Simulation summary

Calculations on a neutral C vacancy defect (next to 6 Ti) in HfNbTi3C5 (space group I4mm, no. 107) (50-atom cell) with r²SCAN yield a density of electronic states g(E) within roughly 0.4 eV on either side of the Fermi level of 0.224 states/eV per atom.
Calculations on a neutral Al vacancy defect (2-fold site) in BaFe2Al9 (space group P6/mmm, no. 191) (24-atom cell, from the pure elements) with r²SCAN (remark: doubtful: it includes the strain energy of another functional's geometry) yield a formation energy E_f of 2.14 eV.